Q: What does RPBE give for interstitial N at the coincidence interface of tetragonal MoSi2(110) with β-Si3N4(0001) (one solute atom per 0.53 nm², matched at 3:1 surface cells, rotated by 29.9°, Si3N4 strained by 3.1% and 2.8%) (remark: not checked against measurements; an idealized interface, with no sites tried inside the Si3N4)?
A: The lowest segregation energy relative to an interstitial site in bulk MoSi₂ (negative = favored) is -3.20 eV.

Task: estimate the PBEsol result for interstitial O at the coincidence interface of tetragonal MoSi2(110) with Ti(0001) (A = 0.71 nm² per solute, coincidence lattice of 4:9 surface meshes, azimuthal rotation 0.1°, Ti strained by 2.8% and 2.5%) (remark: not checked against measurements; an idealized interface, with no sites tried inside the Ti).
Answer: lowest segregation energy relative to an interstitial site in bulk MoSi₂ (negative = favored) -5.67 eV

Q: What does PBEsol give for C_i at the tetragonal MoSi₂(110)/Ta-terminated WC-type TaN(0001) coincidence-lattice interface (area per solute 0.71 nm², supercell with 4:9 surface cells, rotation angle 0.1°, in-plane strains in TaN of 2.8% and 2.5%) (remark: not checked against measurements; an idealized interface, with no sites tried inside the TaN)?
A: The lowest segregation energy relative to an interstitial site in bulk MoSi₂ (negative = favored) is -3.98 eV.

Q: What does r2SCAN give for interstitial H at the metastable form of the coincidence interface of tetragonal MoSi2(110) with O-terminated α-quartz SiO2(0001) (area per solute 1.59 nm², supercell with 9:7 surface cells, rotation angle 19°, in-plane strains in SiO₂ of 4.4% and 4%) (remark: not checked against measurements; an idealized interface, with no sites tried inside the SiO2; the partner has distorted; the clean interface may be only metastable; the host has moments that may be an artifact)?
A: The lowest segregation energy relative to an interstitial site in bulk MoSi₂ (negative = favored) is -1.92 eV.

Task: estimate the r2SCAN result for interstitial O at the coincidence interface of tetragonal MoSi2(110) with bcc Ta(110) (most stable interstitial site, one solute atom per 1.06 nm², matched at 3:7 surface cells, rotated by 24.7°, Ta strained by 1.4% and -3.1%) (remark: not checked against measurements; an idealized interface, with no sites tried inside the Ta).
Answer: segregation energy relative to an interstitial site in bulk MoSi₂ (negative = favourable) -5.12 eV

Q: What does PBEsol give for interstitial nitrogen at the commensurate interface between tetragonal-phase MoSi₂(110) and silicon-terminated 3C-SiC(111) (area per solute 0.71 nm², supercell with 4:9 surface cells, rotation angle 0.1°, in-plane strains in SiC of -2% and -2.3%) (remark: not checked against measurements; an idealized interface, with no sites tried inside the SiC)?
A: The lowest segregation energy relative to an interstitial site in bulk MoSi₂ (negative = favored) is -4.19 eV.

Q: What does r2SCAN give for interstitial hydrogen at the (112)/[11̄0] symmetric tilt boundary in MoSi₂ (C11b structure) (most stable interstitial segregation site, A = 0.82 nm² per solute atom) (remark: not checked against measurements)?
A: The segregation energy relative to an interstitial site in bulk MoSi₂ (negative = favourable) is -0.95 eV.

Q: What does r2SCAN give for interstitial C at the coincidence interface of tetragonal MoSi2(110) with N-terminated TiN(111) (most stable interstitial site, one solute atom per 0.71 nm², matched at 4:9 surface cells, rotated by 0.1°, TiN strained by 0.9% and 0.6%) (remark: not checked against measurements; an idealized interface, with no sites tried inside the TiN)?
A: The segregation energy relative to an interstitial site in bulk MoSi₂ (negative = favourable) is -3.73 eV.